Simulation summary

compound  symmetry  theory  remark  total magnetic moment per atom [μB per atom]
NaAgPb$_{2}$  Cmcm  r²SCAN  -  0.00
CeTa$_{4}$B$_{4}$  Pmmn  GGA-PBE  -  0.00
Ag$_{3}$FeO$_{4}$  C2/m  r2SCAN+U  -  0.00
Na3Cr4O12  P1  r2SCAN+U  -  0.00
PaRu2Ga  P63/mmc  r²SCAN  -  0.00
Cs$_{2}$Cr$_{3}$ThO$_{12}$  R3  r²SCAN  -  0.00
Na$_{2}$CuF$_{6}$  P4$_{2}$/mnm  r²SCAN  -  0.00
ZnMn$_{2}$MoO$_{6}$  R3  r2SCAN+U  -  0.00
SrRh$_{2}$Ge$_{2}$  I4/mmm  r²SCAN  -  0.00
W$_{2}$Fe$_{5}$Al$_{3}$  I4/m  r²SCAN  -  0.00
Mn$_{2}$BC  Cmcm  r²SCAN  -  0.00
rock-salt calcium selenide  -  vdW-DF-cx  -  0.00
SiOS  R-3  r²SCAN  -  0.00
NaAgBr$_{2}$  R$\bar{3}$m  r²SCAN  -  0.00
Mg$_{2}$ScAlTe$_{5}$  P3m1  r2SCAN+rVV10  -  0.00
LiRuF$_{4}$  P2$_{1}$/c  r²SCAN  the magnetic order is undecided  0.17
BaReO$_{3}$  P6$_{3}$/mmc  r²SCAN  -  0.00
ordered Ta$_{0.75}$Nb$_{0.25}$C  Pm$\bar{3}$m  r²SCAN  -  0.00
NiGa$_{3}$  Cmcm  r²SCAN  -  0.00
CuMnF$_{4}$  C2/m  r²SCAN  -  0.67
RbGeBr3  Pna21  r2SCAN+rVV10  -  0.00
CsCuS  Cmcm  r2SCAN+rVV10  -  0.00
CsFe$_{2}$TeSe$_{2}$  Cmcm  r2SCANh  -  0.00
Ba$_{5}$Ta$_{4}$O$_{15}$  P$\bar{3}$m1  r2SCANh  -  0.00